DFT results

formula	symmetry	case	functional	remark	result
LaAg2AlS4	I222	-	HSE	-	E_f -1.19 eV per atom
Ga5Al3GeO14	Cm	(40-3)-oriented surface	r²SCAN	may be polar	specific surface energy 1.50 J m-2
PdGe2	Pnnm	-	r²SCAN	-	atomic volume 17.6 Å3/atom
Cs8Pb7SnO12	Pm	-	HSE	-	E_f -1.22 eV per atom